DFT results

amorphous InGaZnO_x (In/Ga/Zn molar ratio 3/1/1), O atom (neighbours In at 2.14 Å (which has 5 O), In at 2.32 Å (6 O), In at 2.34 Å (6 O), In at 2.41 Å (6 O)), defect-free, melt-quenched sample 6, broadened by 1 eV, energy scale aligned to the experimental peak of ZnO by LAK with a full core hole on r2SCAN geometries (remark: not checked against measurements; a learned potential made the glass) -> maximum cross-section σ_max of the 1st of 2 O K-edge absorption peaks 0.92 Mb, peak absorption cross section at the oxygen K edge (2nd peak out of 2) 0.73 Mb